formula, space group, system, functional, remark, result
YNiGa2, "Cmcm, #63", -, PBEsol+DMFT, -, highest long-lived on-site d-electron moment in the paramagnetic (PM) phase 0.034 Bohr magnetons; largest unscreened (instantaneous) d-shell local moment 1.010 Bohr magnetons; effective mass enhancement 1.073
Y4FeGe8, Pmm2, "Si substituting for Ge (site 1 of 8), 1 in 16", PBEsol+DMFT, "doubtful: the cells may differ in a second way, such as a distortion that only some of them made, so their differences needn't come from the stated change", highest long-lived on-site d-electron moment in the paramagnetic (PM) phase 0.862 Bohr magnetons; largest unscreened (instantaneous) d-shell local moment 1.865 Bohr magnetons
Y3MnAl3Si2, "P-62m, #189", -, PBEsol+DMFT, not the ground state, highest long-lived on-site d-electron moment in the paramagnetic (PM) phase 2.315 Bohr magnetons; largest unscreened (instantaneous) d-shell local moment 2.786 Bohr magnetons
Nb2MoCo, "Fm-3m, #225", "(110) facet, slab thickness = 4.4 Å", PBEsol+DMFT, -, highest long-lived on-site d-electron moment in the paramagnetic (PM) phase 0.312 Bohr magnetons; largest unscreened (instantaneous) d-shell local moment 1.770 Bohr magnetons; effective mass enhancement 1.244
pentavanadium octasulfide, "C2/m, #12", -, PBEsol+DMFT, -, highest long-lived on-site d-electron moment in the paramagnetic (PM) phase 1.885 Bohr magnetons; largest unscreened (instantaneous) d-shell local moment 2.358 Bohr magnetons
Pt2Fe2NiSi2, "Cm, #8", -, PBEsol+DMFT, -, highest long-lived on-site d-electron moment in the paramagnetic (PM) phase 1.895 Bohr magnetons; largest unscreened (instantaneous) d-shell local moment 2.346 Bohr magnetons
La2Ni2AsP, "P-6m2, #187", "Va_{Ni}^{0} center (next to 3 P), 24-atom supercell", PBEsol+DMFT, -, highest long-lived on-site d-electron moment in the paramagnetic (PM) phase 0.044 Bohr magnetons; largest unscreened (instantaneous) d-shell local moment 0.999 Bohr magnetons
Nb3Mn8Si, "P3m1, #156", "Va_{Mn}^{0} center (next to 6 Mn), 36-atom supercell", PBEsol+DMFT, -, highest long-lived on-site d-electron moment in the paramagnetic (PM) phase 1.911 Bohr magnetons; largest unscreened (instantaneous) d-shell local moment 2.738 Bohr magnetons
Fe16Al15Pt, "Fm-3m, #225", -, PBEsol+DMFT, -, highest long-lived on-site d-electron moment in the paramagnetic (PM) phase 0.651 Bohr magnetons; largest unscreened (instantaneous) d-shell local moment 1.759 Bohr magnetons
HfTi2V2N5, "I4/mmm, #139", "(110) facet, slab thickness = 6.3 Å", PBEsol+DMFT, -, highest long-lived on-site d-electron moment in the paramagnetic (PM) phase 0.955 Bohr magnetons; largest unscreened (instantaneous) d-shell local moment 1.968 Bohr magnetons; effective mass enhancement 1.926
Ti3MoRuCo, "P4mm, #99", "Va_{Ru}^{0} center, 24-atom supercell", PBEsol+DMFT, -, highest long-lived on-site d-electron moment in the paramagnetic (PM) phase 0.360 Bohr magnetons; largest unscreened (instantaneous) d-shell local moment 1.760 Bohr magnetons
ZrMnPt2, "I4/mmm, #139", "Va_{Zr}^{0} center, 32-atom supercell", PBEsol+DMFT, -, highest long-lived on-site d-electron moment in the paramagnetic (PM) phase 3.923 Bohr magnetons; largest unscreened (instantaneous) d-shell local moment 4.017 Bohr magnetons
K2LiCrF6, Fm-3m, "Zn substituting for Cr, 1 in 4", PBEsol+DMFT, -, highest long-lived on-site d-electron moment in the paramagnetic (PM) phase 2.921 Bohr magnetons; largest unscreened (instantaneous) d-shell local moment 3.022 Bohr magnetons
CoPt, "P-3m1, #164", "(10-10) facet, slab thickness = 4.6 Å", PBEsol+DMFT, "doubtful: the cells may differ in a second way, such as a distortion that only some of them made, so their differences needn't come from the stated change", highest long-lived on-site d-electron moment in the paramagnetic (PM) phase 1.261 Bohr magnetons; largest unscreened (instantaneous) d-shell local moment 1.786 Bohr magnetons; effective mass enhancement 2.755
LiNbO3-type ZnTiO3, R3c, "Mg substituting for Zn, 1 in 8", PBEsol+DMFT, -, highest long-lived on-site d-electron moment in the paramagnetic (PM) phase 0.025 Bohr magnetons; largest unscreened (instantaneous) d-shell local moment 1.168 Bohr magnetons
V6AlSn, Pm-3, "Si substituting for Al, 1 in 4", PBEsol+DMFT, -, highest long-lived on-site d-electron moment in the paramagnetic (PM) phase 0.445 Bohr magnetons; largest unscreened (instantaneous) d-shell local moment 1.950 Bohr magnetons